First-principles data

PET-MAD-S 1.6 (machine-learned potential) run on calcium silver zinc phosphide (Ca3Ag2Zn2P4) (space group P-3m1), point defect Y_Ca (next to 3 Ag, 6 P and 3 Zn), site fraction 1/9 finished: substitution energy = -0.01 eV
r²SCAN+rVV10 run on mercury manganese fluoride (HgMnF6) (space group R-3), point defect F_i^{0}, periodic cell with 32 atoms finished: net spin moment of the cell = 13 μB, largest spin moment on one atom = 2.556 μB